Simulation summary

We ran HSE06 hybrid DFT on a (110) film of Ru2Rh2NiAl5 (about 8 Å thick, with Pt for the outermost Ru) (remark: doubtful) and found that its density of states within about 0.2 eV of the Fermi energy is 0.269 states/eV per atom. We ran r2SCAN+rVV10 on a sheet of TaNiTe2 [Pmna] (2 layers) and found that its density of states within about 0.2 eV of the Fermi energy is 0.467 states/eV per atom. When a PdAu2Sn4(010) slab [C2/m, #12] (10.4 Å thick) is calculated with vdW-DF3-opt2, the density of states within about 0.2 eV of the Fermi energy is 0.454 states/eV per atom. When KPrO2 [R-3m, #166] is calculated with DFT (PBEsol), the density of states within about 0.2 eV of the Fermi energy is 1.452 states/eV per atom, the mean magnitude of the group velocity on the Fermi surface is 0.619 10⁵ m/s, the degree of spin polarisation around EF is 100 % and the maximum local spin moment is 1.852 μB. When a (0001)-oriented film of CrCo3 (~8 Å thick, outermost Co replaced by Ir) is calculated with HSE06 hybrid DFT (remark: doubtful: the run may have ended in a false, metastable or unconverged electronic or spin state), the density of states within about 0.2 eV of the Fermi energy is 0.373 states/eV per atom, the degree of spin polarisation around EF is 36.03 % and the maximum local spin moment is 3.085 μB. When a TaNb2Mo3(101) slab [P4/mmm, #123] (6.1 Å thick) is calculated with HSE06 hybrid DFT, the density of states within about 0.2 eV of the Fermi energy is 0.605 states/eV per atom. We ran r2SCAN+D3(BJ)-ATM+SOC on a PdAuAl4(101) slab [P4/mmm, #123] (10.3 Å thick) and found that its density of states within about 0.2 eV of the Fermi energy is 0.346 states/eV per atom. When a Ti5Co4Al(101) slab [P4/mmm, #123] (11.3 Å thick) is calculated with DFT (PBEsol), the density of states within about 0.2 eV of the Fermi energy is 1.054 states/eV per atom, the degree of spin polarisation around EF is 10.19 % and the maximum local spin moment is 0.748 μB.